Simulation summary

Ag$_2$Pt$_3$ (P1), Pb$_{\mathrm{Ag}}$ (site 3 of 4), 1 in 12
functional: HSE06 hybrid DFT
density of states within about 0.4 eV of the Fermi level: 0.506 states/eV per atom

Li4NpO5 (I4/m), neutral Li vacancy, 30-atom cell
functional: DFT (PBEsol)
net spin moment of the cell: 2 μB
largest spin moment on one atom: 0.678 μB

ZrHf$_2$N$_2$ (R3m)
functional: r2SCAN meta-GGA
density of states within about 0.4 eV of the Fermi level: 0.570 states/eV per atom

Ni$_2$Ti$_2$GeSi (Pmc2$_1$)
functional: r2SCAN meta-GGA
lattice constant a: 3.679 Å
lattice constant b: 7.036 Å
lattice constant c: 6.180 Å
density: 6.514 g/cm³
mean distance to the nearest neighbour: 2.405 Å
shortest distance between two atoms: 2.282 Å

HfCuTlS$_3$ (Cmcm), Br$_{\mathrm{S}}$ (3-fold site), 1 in 18
functional: HSE06 hybrid DFT
remark: doubtful
theoretical widest gap near the Fermi level: 1.440 eV
net spin moment of the cell: 1 μB
largest spin moment on one atom: 0.126 μB

Mg3La (P63/mmc)
functional: vdW-DF-C09
remark: doubtful: it includes the strain energy of another functional's geometry
formation energy: -0.07 eV/atom
expt.: Mg3La (Fm-3m): formation enthalpy = -12.9 kcal/mol (298 K)

EuH2 (Pnma)
functional: MACE-MPA-0+D3(BJ) (machine-learned potential)
formation energy: -0.74 eV/atom

Al$_6$Ga$_{12}$O$_2$N$_{13}$As$_3$ (Cm), close pair
functional: r2SCAN meta-GGA
remark: doubtful: the cells may differ in a second way, such as a distortion that only some of them made, so their differences needn't come from the stated change
interaction energy of the pair (negative for attraction): -1.453 eV

MnPd4 (I4/m), (110) surface, 4.3 Å film
functional: HSE06 hybrid DFT
remark: not the ground state; doubtful: it includes the strain energy of another functional's geometry
surface energy: 1.63 J/m2

γ′-tetracobalt nitride, C$_{\mathrm{N}}$, 1 in 8
functional: rMS-RPBEl
density of states within about 0.4 eV of the Fermi level: 0.919 states/eV per atom
spin polarisation near the Fermi level: -69.92 %
net spin moment of the cell: 51.23 μB
largest spin moment on one atom: 2.054 μB

MoHfSb (I4/mmm)
functional: HSE06 hybrid DFT
density of states within about 0.4 eV of the Fermi level: 0.182 states/eV per atom
shear modulus (Hill average): 49.06 GPa
Young's modulus (Hill average): 128.2 GPa
elastic constant C11: 203.2 GPa
elastic constant C12: 22.91 GPa
elastic constant C13: 80.96 GPa

Sc$_4$Fe$_2$SiGe$_3$ (Cm)
functional: HSE06 hybrid DFT
theoretical band gap: 0.00 eV

Zn6Se5Te (P3m1), Cl substituting for Se (site 1 of 5), 20% Cl
functional: DFT-LDA
remark: doubtful
net spin moment of the cell: 0.234 μB
largest spin moment on one atom: 0.066 μB

Co2Ni3Cu (P-3m1), (0001) surface, 18.2 Å film
functional: SOGGA
net magnetic moment: 0.85 μB/atom

ZrHfC (P3m1), v$_{\mathrm{Zr}}^{0}$, 27-atom cell, from the pure elements
functional: DFT (PBEsol)
formation energy: 4.86 eV

InIrMg$_2$O$_6$ (R3), Fe$_{\mathrm{Ir}}$, 1 in 4
functional: r2SCAN meta-GGA
remark: not the ground state
net spin moment of the cell: 9 μB
largest spin moment on one atom: 2.498 μB

YAlO$_3$ (yttrium orthoaluminate) (Imma)
functional: mBJ
remark: doubtful
hole mass (harmonic mean over directions): 1.206 m_e

Ga$_2$In$_2$N$_3$As (R3m), (11-20) facet, 3.5 Å film
functional: DFT (PBEsol)
ionization energy: 5.52 eV

Ruddlesden–Popper Ti$_2$Sr$_3$O$_7$ (I4/mmm), In$_{\mathrm{Sr}}$ (12-fold site), 1 in 6
functional: DD-r2SCANH
theoretical widest gap near the Fermi level: 1.648 eV
theoretical gap between filled and empty levels: 0.000 eV
expt.: undoped Ti2Sr3O7 (layered perovskite, I4/mmm): band gap = 3.2 eV

HfNbCSn, (10-10) film, about 8 Å thick, with Ge for the outermost Sn
functional: r2SCAN meta-GGA
work function: 3.91 eV

Cu2PSe4 (I-42m), (101) surface, 14.5 Å film
functional: SevenNet-l3i5 (machine-learned potential)
surface energy: 0.11 J/m2

Cu$_5$PdY$_6$ (Cmmm), (010) facet, 7.3 Å film
functional: r2SCAN+SOC
theoretical band gap: 0.00 eV

GaRhZr$_4$ (I422), (100) facet, 9.9 Å film
functional: HSE06 hybrid DFT
work function: 3.32 eV

Ru$_4$VGe$_3$ (I4/mmm)
functional: PET-OMat-S (machine-learned potential)
remark: without LO-TO splitting
highest zone-center phonon frequency: 304 cm-1